β-molybdenum digermanide(110) surface, slab thickness = 9.4 Å; PET-OMAD-S (machine-learned potential); surface energy σ 1.64 J m-2
NbVC in P3m1; PBEsol; electronic density of states near the Fermi level (within about 0.2 eV) 0.593 states/eV per atom; mean carrier speed at the Fermi energy 2.399 10⁵ m/s
demicheleite-(I) (bismuth sulfide iodide), (010) surface, slab thickness = 8.3 Å; PBE+D3; ionization energy 5.71 eV; vs measured: BiSI (Pnma): ionisation energy = 6.1 eV (approximate; BiOI contamination observed on sample surface)
ZrO2 in Pca21, (100) surface, 8.0 Å film; PBE; E_vac − E_CBM 3.42 eV; vs measured: ZrO2 (phase not stated): electron affinity = 2.5 eV
rhombohedral Al1 Ga1 O3 in R3c, substitutional Sn impurity at the Ga site, substitution level 1/8; PBEsol; energy of substitution 3.13 eV
triclinic Ge1 O8 Si2 Sn1 in P1; rigid-ion Morse (force field); Voigt–Reuss–Hill shear modulus 13.01 GPa; Hill Young's modulus E_H 32.85 GPa; largest normal-mode wavenumber at the simulation cell's Brillouin-zone center 1043 1/cm; Hill-averaged Poisson ratio 0.262; longitudinal wave speed c_L in a polycrystal 4.125 km/s; polycrystalline shear wave velocity 2.342 km/s
NbO2 in C2/m, (100) surface, 6.1 Å film; PBEsol; surface energy σ 1.42 J m-2
monoclinic Ag2 As2 S3 Se1 Te2 in Cm; PET-OMat-S (machine-learned potential); bulk modulus B_0 11 GPa
stishovite (silicon dioxide), (001) surface, slab thickness = 5.4 Å; PBE; E_vac − E_CBM 3.60 eV; vs measured: SiO2 (amorphous): electron affinity = 0.9 eV (300 K, approximate)
GaAlAs2 in P3m1, (11-20) surface, 4.0 Å film; PBEsol; E_vac − E_CBM 3.80 eV
rock-salt hafnium monocarbide; optB88-vdW; electronic density of states near the Fermi level (within about 0.4 eV) 0.140 states/eV per atom
monoclinic Ga1 In1 Se2 in Pm, two-dimensional crystal, 2-layer; LDA; E_vac − E_CBM 4.59 eV
monoclinic Co1 Hf1 Ni1 Si2 in C2/m; PBEsol; cell volume per atom 13.2 A^3/atom
rhombohedral Al1 Ga1 Lu6 O12 in R-3; r2SCAN; polycrystalline shear wave velocity 2.946 km/s; Debye temperature from elastic constants 422.1 K
tetragonal La1 Pd2 Sb2(100) surface in P4/nmm, slab thickness = 9.2 Å; PBE; electronic density of states near the Fermi level (within about 0.2 eV) 0.495 states/eV per atom
orthorhombic Bi1 Ga1 Zr2 in Amm2; PET-OMAD-S (machine-learned potential); Voigt–Reuss–Hill shear modulus 36.11 GPa; Hill Young's modulus E_H 96.66 GPa; Hill-averaged Poisson ratio 0.338; longitudinal wave speed c_L in a polycrystal 4.077 km/s; polycrystalline shear wave velocity 2.015 km/s; Debye temperature from elastic constants 242.1 K
trigonal Ag1 Au3 In1(11-20) surface in P3m1, slab thickness = 9.2 Å; PBE+D4; workfunction 4.62 eV
monoclinic Cd5 Hg1 Se3 Te3(010) surface in Cm, slab thickness = 6.7 Å; r2SCAN; ionization energy 5.53 eV
In5GaAsSb5 in Cm; PBEsol (remark: doubtful: it includes the strain energy of another functional's geometry); E_f -0.09 eV/atom
rhombohedral chromium trifluoride (CrF3) in R-3c; PBEsol+U; largest local magnetic moment (spin contribution) 2.876 μB; vs measured: ordered moment = 3 μB (rhombohedral VF3 type, for Cr, neutron diffraction)
orthorhombic Ge1 Si1 Ta1 Zr1 in Pmmm; r2SCAN; electronic density of states near the Fermi level (within about 0.4 eV) 0.463 states/eV per atom
rhombohedral zinc metastannate (ZnSnO3) in R32, substitutional Bi impurity at the Sn site, substitution level 1/8; PBEsol; a 5.309 Å; length of lattice vector c 14.28 Å; avg. dopant–NN distance (6 neighbors) 2.236 Å; ΔV/V (per-atom volumes) 1.621 %
monoclinic Mn1 Te3 Zn2 in Cm, substitutional Bi impurity at the Te site (next to 2 Mn and 2 Zn), substitution level 1/18; PBE0; calculated largest energy gap near the Fermi level 1.227 eV; calculated energy separation between the highest filled and lowest empty states 1.126 eV; total magnetic moment per cell 1 μB; largest local magnetic moment (spin contribution) 4.449 μB
rhombohedral Ge4 Se1 Sn1 Te4(11-20) surface in R3m, slab thickness = 6.3 Å; HSE03; E_vac − E_CBM 4.26 eV